{"formula": "tungsten rhenium carbide W₂Re₁₀C₇", "sg": "P6₃/mmc, #194", "xc": "r²SCAN", "net magnetization [Bohr magnetons per atom]": 0.0}
{"formula": "FeTa2O7", "sg": "Cm", "xc": "r²SCAN", "net magnetization [Bohr magnetons per atom]": 0.0}
{"formula": "Nb3Mn", "sg": "Pm-3n", "xc": "r²SCAN", "net magnetization [Bohr magnetons per atom]": 0.5}
{"formula": "ZrV2O5", "sg": "Cmcm", "xc": "r2SCAN+U", "remark": "the magnetic order is undecided", "net magnetization [Bohr magnetons per atom]": 0.5}
{"formula": "FeAgAl₂ intermetallic", "sg": "P4/mmm, #123", "xc": "r²SCAN", "net magnetization [Bohr magnetons per atom]": 0.0}
{"formula": "Cd₂Sb₂O₇", "sg": "P3₁21, #152", "xc": "r²SCAN", "net magnetization [Bohr magnetons per atom]": 0.0}
{"formula": "ordered Cs₀.₂₅K₀.₅Na₀.₂₅Ge₀.₅Si₀.₅", "sg": "Pnma, #62", "xc": "r²SCAN", "net magnetization [Bohr magnetons per atom]": 0.0}
{"formula": "titanium platinum antimonide TiPt₃Sb₅", "sg": "P2₁, #4", "xc": "r2SCAN+rVV10", "net magnetization [Bohr magnetons per atom]": 0.0}
{"formula": "TiAsO3", "sg": "C2/c", "xc": "r2SCAN+U+rVV10", "net magnetization [Bohr magnetons per atom]": 0.0}
{"formula": "IF₃", "sg": "Pnma, #62", "xc": "r2SCAN+rVV10", "net magnetization [Bohr magnetons per atom]": 0.0}
{"formula": "PtVSbS₆", "sg": "P2/m, #10", "xc": "r2SCAN+rVV10", "net magnetization [Bohr magnetons per atom]": 0.0}
{"formula": "Y₂ZrN₂S₂", "sg": "P2/c, #13", "xc": "r2SCAN+rVV10", "net magnetization [Bohr magnetons per atom]": 0.0}